| Compound | Space group | Case | Theory | Remark | Result |
|---|---|---|---|---|---|
| a-Al2O3/a-SiO2 interface with a nearby oxygen vacancy | - | z = 0.5 Å into amorphous SiO2, with z = 0 at interface 1 | TASK | one site in one model; includes a wider rearrangement of the stack; the same calculation in HSE06 missed its lab check | thermodynamic transition level ε(+2/0) relative to the valence band maximum of amorphous Al2O3 1.77 eV |
| amorphous Ni50Ta50 with one Ta atom replaced by Ge | - | mean across local environments, one per site | r2SCAN meta-GGA | not checked against measurements; a learned potential made the glass; only 2 sites gave a value; sites were chosen for an easy hop of the host's atom | Eb(solute–V_Ta), neighbouring pair, positive for attraction 0.01 eV; barrier to jump into a neighbouring Ta vacancy 0.47 eV |
| amorphous HfO2 with 6.7 OH groups/nm² | - | surface Hf atom (bonded to 6 O, and to N of the adsorbate; 3.1 Å below the adsorbate-free surface's top heavy atom; one of 2 alike) beside intact adsorbed NH, at a coverage of 0.84/nm² | r²SCAN on r²SCAN+rVV10 geometries | one small patch, and a learned potential made the glass; a bond of the surface opens | ground-state Bader charge of Hf 2.61 e; Q_Bader of Hf (final state, incl. core-hole charge) 2.73 e; range of initial-state Hf 4f7/2 core-level shifts among like atoms (max − min) 0.19 eV |
| β-Si3N4(0001), bare and reconstructed | - | one impact of a neutral 50 eV Ar atom, θin = 0°, aimed 0.1 Å from the topmost atom, here N, along a line 0.10 Å from N in the top level and 1.47 Å from Si 0.6 Å below the top level, surface at 0 K | r²SCAN molecular dynamics | the slab is thin for this impact; one trajectory, not a mean | final kinetic energy Ek of the atoms left behind after a 275 fs simulation 5.45 eV; increase in potential energy at the end of the 275 fs run 10.22 eV; final energy loss to the surrounding solid through damping after 275 fs 30.56 eV |
| Ga2O3 in the amorphous state | - | H atom (of a hydroxyl; nearest O at 0.970 and 2.10 Å; its O has Ga at 1.98 Å (which has 5 O), Ga at 2.01 Å (5 O)) at interstitial H (charge -1; as a hydroxyl; nearest metals Ga at 2.4 Å, Ga at 2.5 Å, Ga at 2.8 Å, Ga at 3.0 Å and Ga at 3.0 Å) | r2SCAN meta-GGA | such values missed their lab check, which had only other elements; a learned potential made the glass; metals trap two of the electrons; includes a lasting rearrangement of the glass | electric quadrupole coupling constant C_Q of the ²H nucleus 0.279 MHz; EFG asymmetry parameter η 0.07 |
| gallium(III) antimonide (GaSb) | - | Ni_{Ga} center, N↑ − N↓ equivalent to 2 μB at q = -1 and 1 μB at q = -2 | HISS | from an extrapolated curve; such barriers missed their lab check, and real ones can be far lower | height of the crossing point above the initial-state minimum in the configuration coordinate diagram, hole capture at q = -2 0.52 eV |
| fluorinated wurtzite ZnO(10-10) with 11.9 F per nm² | - | Ta atom (in Cl4Ta; bonded to 4 Cl, and to O and F of the surface) of reacted TaCl5 (split into Cl4Ta (on F, O and Zn) and Cl (on Zn)), at a coverage of 0.75/nm² | r²SCAN ΔSCF on r²SCAN+rVV10 geometries | not checked against measurements; the surface is metastable, as it has a lower form; other products may be lower; less sure, as electrons probably drifted into a level that the hole pulls down; functionals disagree widely; less sure for a transition metal in a compound | Ta 4f7/2 binding energy shift relative to Ta bonded to 5 Cl in gas-phase TaCl5 -0.02 eV; electronic relaxation part of the tantalum 4f7/2 XPS shift, referenced to Ta attached to 5 Cl in TaCl5 vapour -1.30 eV |
| reaction Ni(CH2CHCH2)(Cp)* → Ni(cyclo[CCHCHCHCH])(CH2CHCH2)* + H* on Ni-terminated δ-Ni2Si(100) (axes b < a < c) precovered with 1.9 CH2CHCH2 per nm² | - | supercell area of 1.05 nm² | harmonic transition-state theory on optB88-vdW//rev-vdW-DF2 | the same calculation in rev-vdW-DF2 missed its lab check on clean surfaces' barriers; the layer rearranges into a higher form than its reference, and a lower one may exist; an adsorbate's ring lies on the surface, and has nearly left its metal; the barrier may be too high, as the path starts above the reactants' lowest state; may be too fast, as any rise to the separated fragments isn't counted | log₁₀ of the forward rate constant kf (s⁻¹) at 200 °C 2.1; log₁₀ of the forward rate constant kf (s⁻¹) at 300 °C 4.1; log₁₀ of the forward rate constant kf (s⁻¹) at 400 °C 5.6 |
| indium zinc oxide (amorphous, 1 In per 1 Zn) | - | O atom (bonded to 1 In and 3 Zn; 3.32 Å from the defect) at interstitial H (charge +1; as a hydroxyl; nearest metals In at 2.4 Å, Zn at 2.4 Å, In at 2.7 Å, Zn at 2.7 Å and In at 2.7 Å) | HSE06 on r²SCAN geometries | such values missed their lab check; a learned potential made the glass | ¹⁷O quadrupolar coupling constant C_Q 2.28 MHz |
| Ta(NtBu)(NEt2)3 adsorbed on bare Pd(111) | - | not dissociated, surface concentration 0.61E14 cm-2 | r²SCAN+rVV10 | - | surface deformation energy 0.23 eV; ΔE_def of the adsorbate 3.65 eV; E_int between the deformed adsorbate and surface -6.96 eV; non-local dispersion part of the adsorption energy -1.87 eV |
| gaseous MgFCl | - | name: chlorofluoromagnesium | binary-encounter-Bethe (BEB) theory on G0W0 levels//ωB97X-D3(BJ) | not checked against measurements | electron ionization (EI) cross-section peak energy 74 eV |
| α-cristobalite SiO2(101) with 4.9 single silanols per nm² | - | band of the antisymmetric deformation of CH3 bonded to Si (6 modes per cell) at the reacting site before the step O-SiMe3* + SiH2(NEt2)2 → O-SiH2(NEt2)* + SiMe3(NEt2) (earlier: SiMe3(NMe2) binds at O-H and loses NMe2 as HNMe2), 1.6 nm² cell | DFT (PBEsol) | not checked against measurements | IR intensity per cell with the field normal to the surface 10 km/mol |
| gallium monoarsenide (GaAs) | - | Va_{As}-Si_{As} pair, charge 0, C1 symmetry, local vibrational mode: the 3rd highest of 3, mainly a stretch of Ga-Si | HSE06 at r²SCAN's lattice | - | harmonic vibrational frequency (64-site supercell, single k-point) 354 cm⁻¹ |
| CoCl(ads) on (Al,Co)-terminated CoAl(110) with Cl preadsorbed at 6.6 nm⁻² | - | supercell area of 0.91 nm² | RPBE//rev-vdW-DF2 | the same calculation in rev-vdW-DF2 missed its lab check on clean surfaces | energy of formation from Co(s), HCl(g) and H2(g) 0.43 eV |
| interstitial H near the interface of SiO2 on relaxed Si0.25Ge0.75(001) | - | d = 0.4 Å from interface 1 into Si0.25Ge0.75, q = +1: 2 Si neighbours, q = -1: 1 Si neighbours | r2SCAN meta-GGA | one site in one model; shallow levels aren't counted; its rebonding leaves an atom further out short of a bond | equilibrium charge state with EF = E_VBM of Si0.25Ge0.75 1 e; thermodynamically stable charge state at EF = E_CBM in Si0.25Ge0.75 -1 e |
| oxygen-vacancy–hydrogen complex near the interface of an amorphous HfO2 film on amorphous SiO2 | - | z = 1.5 Å into amorphous SiO2, with z = 0 at interface 1 | TASK | one site in one model; a metastable level in HSE06; the defect moves or rebonds away from this site; includes a wider rearrangement of the stack; the same calculation in HSE06 missed its lab check | thermodynamic transition level ε(0/-1) relative to the valence band maximum of amorphous HfO2 3.17 eV |
| amorphous SiO2 with one OH group per six Si atoms (Si36O75H6 model) | - | one Cl2 molecule, at one cell's bottleneck, in a ring of 11 Si and 11 O atoms, centred 2.07 Å from the nearest atom of the undisturbed glass, closest contact Cl to O 2.68 Å | r²SCAN+rVV10 | the glass is a bond-switching model; counted from a lower form of the glass; a lower path may be missing | hop length 2.1 Å; maximum net host-atom displacement Δr_max for the jump 0.9 Å; ΔE‡ for that one hop from the shallower to the deeper site (coarser settings) 0.29 eV; barrier height of that single hop above the lower of its two minima, at coarser numerical settings 0.37 eV |
| elementary step Ir(CH2CHCH2)(CO)3* → Ir(CH2CHCH2)(CO)2* + CO* over Ir(211) in the presence of 2.2 preadsorbed CH2CHCH2 species per nm² | - | supercell area of 1.82 nm² | rev-vdW-DF2 | this method missed its lab check on clean surfaces' barriers | Ea,app (from the gas-phase reactant) -3.17 eV |
| perovskite cell of 8 CaTiO3 units with co-substitution of 1 Ti by Zn and 2 Ca by La | - | stress-free P1 cell, most stable ordering found, pseudocubic frame with a ≤ b ≤ c, single-domain state at 0 K, strain held fixed | r²SCAN+rVV10 with PBEsol's Born charges and ε∞ | this method missed its lab check; the perovskite cell's tilts and polarity may come from its cation order; the cell is polar, so this may be a frozen ferroelectric's response; r2SCAN+rVV10 overestimates undoped CaTiO3's permittivity | average static permittivity ⟨εs⟩ 115; εa(0) 178; static dielectric constant along b 84.9; static k value in the c direction 83.0 |
| AlH3(N(CH3)3) adsorbed on Al-terminated Al3Ta(110) precovered with 17.9 Ta per nm² | - | 1.4 nm² cell | r²SCAN+rVV10//rev-vdW-DF2 | the same calculation in rev-vdW-DF2 missed its lab check on clean surfaces; a bond is so stretched that an adsorbate may be little more than its pieces; an adsorbed state may be short-lived; it may split as it lands | chemisorption or physisorption energy (negative if bound) -4.70 eV; adsorption energy difference from the bare surface (positive if weaker) -2.87 eV |
| an O vacancy in amorphous InGaZnO4 of low density (5.24 g/cm³) | - | mean over sites | HSE06 (relaxed in HSE06) | a learned potential made the glass; not checked against measurements; the RPA puts such levels lower in energy | Ec − ε(2+/0) 0.21 eV; thermodynamic transition level ε(+2/0) measured downwards from the CBM, after any downhill hop in each charge state 0.11 eV |
| atom of titanium replacing scandium at the coincidence interface joining the (111) face of Al3Sc to the (0001) face of ruthenium | - | one solute per 0.87 nm² of interface, lattice-matched at 3:13 surface cells with a 16.1° twist, mismatch strain of 2.7% and 2.7% taken up by Ru | r2SCAN meta-GGA | not checked against measurements; an idealized interface, with no sites tried inside the Ru; the conductor would break within itself first | energy to segregate from a substitutional site in bulk Al3Sc to the Ru fracture surface (negative if bound) 1.45 eV |
| the aqueous conversion of [Fe(C2H7NO)(OH)(H2O)2]⁺ (distorted trigonal bipyramidal, quintet, ligand bound by 1 alcohol OH and 1 amine N, protonated at coordinated alcohol O) to [Fe(C2H7NO)(OH)(H2O)4]⁺ (octahedral, quintet, ligand bound by 1 amine N, protonated at alcohol O) | - | balanced by liquid water; ligand, in any protonation state: ethanolamine | r²SCAN-D4/SMD//B3LYP-D4 with no outer waters | not checked against measurements | standard ΔG at 25 °C 1.3 kJ mol⁻¹ |
| bare TiN(100) | - | C atom (bonded to H, 2 C and Ru; one of 4 alike) of intact adsorbed tricarbonyl(1,3-cyclohexadiene)ruthenium, coverage 0.86 per nm² | r²SCAN ΔSCF on r²SCAN+rVV10 geometries | not checked against measurements; the hole is probably overscreened in this small cell; a charge-transfer final state, so the main line may lie higher | core-level C 1s binding-energy shift (relative to C bonded to H, 2 C and Ru in gaseous Ru(chd)(CO)3, a mean over 4 such atoms, after adding the adsorbate-free surface's work function) -3.09 eV; final-state (screening) part of the C 1s shift (relative to C bonded to H, 2 C and Ru in gaseous Ru(chd)(CO)3, a mean over 4 such atoms, after adding the adsorbate-free surface's work function) -2.11 eV |
| surface reaction CH2NH* → CHNH* + H* on aluminum-terminated D023-ZrAl3(110) | - | - | RPBE//rev-vdW-DF2 | - | transition-state energy relative to the adsorbed reactant 0.87 eV; Ea,app (from the gas-phase reactant) -0.21 eV |
| surface step Hf(NH2)F2* + H* → Hf(NH2)F* + HF* on the Hf/N-terminated (100) face of HfN | - | - | harmonic transition-state theory on r²SCAN+rVV10//rev-vdW-DF2 | the same calculation in rev-vdW-DF2 missed its lab check on barriers; freeing the products takes more than this barrier; only an estimate, as no saddle converged; a reactant or product has no intact minimum | log10 of the site-normalized forward rate constant in s⁻¹ at unit coverages, 200 °C -19.6; log10 of the site-normalized forward rate constant in s⁻¹ at unit coverages, 300 °C -14.0; log10 of the site-normalized forward rate constant in s⁻¹ at unit coverages, 400 °C -10.0 |
| I loss from SiHI3* to give SiHI2* and I* on the Si-terminated (210) facet of HfSi (axis convention b < c < a) | - | - | optB88-vdW//rev-vdW-DF2 | the same calculation in rev-vdW-DF2 missed its lab check; an adsorbate has partly split; it probably has a faster way to split; further bonds break past the saddle | transition-state energy relative to the adsorbed reactant 0.03 eV |
| reactant complex of the gas-phase abstraction Cu(Me-amd) + H → Cu(CH3NC(CH3)NCH2) + H2 | - | doublet; Me-amd: N,N'-dimethylacetamidinate | r²SCAN-D4//ωB97X-D3(BJ) | not checked against measurements | enthalpy relative to the separated reactants at 298 K -227.3 kJ mol⁻¹ |
| the reaction H2O* + I* → HI* + OH* on Mo(321) precovered with 6.3 I per nm² | - | 1.11 nm² cell | harmonic transition-state theory on rev-vdW-DF2 | this method missed its lab check on clean surfaces' barriers; an adsorbed state may be short-lived | log10 of the reverse rate constant in s⁻¹ at 300 °C, per site at unit coverages 5.6 |
| hexagonal molybdenum monophosphide (MoP) | P-6m2, hexagonal | Mn solute, chemical potentials bounded by the elemental phases or spontaneous vacancy formation, competing compounds not considered | PBEsol on r²SCAN geometries | not checked against measurements | activation energy for interstitial diffusion at equilibrium under Mo-rich conditions, referenced to the most stable site 4.17 eV; activation energy for interstitial diffusion at equilibrium under P-rich conditions, referenced to the most stable site 5.69 eV |
| amorphous In-Ga-Zn oxide (In:Ga:Zn = 2:1:2) | - | O atom (bonded to 2 Ga and 2 Zn; 3.24 Å from the defect) at an O vacancy holding two H (charge +2; as one H on metal and a hydroxyl; the missing O was bonded to 3 In and 1 Zn; nearest metals Zn at 1.9 Å, In at 2.1 Å, In at 2.2 Å, Ga at 3.7 Å and In at 3.8 Å) | HSE06 on r²SCAN geometries | such values missed their lab check; a learned potential made the glass | ¹⁷O quadrupolar coupling constant C_Q 4.25 MHz |
| uncovered (0001) face of ruthenium | - | band of the skeletal bend at C bonded to O, Ru and W (mixed with the skeletal bend at C bonded to O and W; skeletal bend at W bonded to four C and four Ru; the higher in wavenumber of 2 such; one mode per cell) at the reacting site after the step W(CO)5* → W(CO)4* + CO* (earlier: W(CO)6 dissociates at its bond to CO), 1.0 nm² surface cell | rev-vdW-DF2 | such values missed their lab check in r2SCAN+rVV10; the product may have lower forms | harmonic frequency 388 cm⁻¹ |